DFT results

compound; system; functional; in-plane strain perpendicular to the loading direction [%]
SnPt2SSe5; 2D form, -0.5% uniaxial strain in its plane, at right angles to a shortest lattice vector; PBE; 0.105
ordered Sn0.5Ge0.5S0.5Se0.5; 2D form, +1% uniaxial strain along a shortest lattice vector; PBEsol; -0.820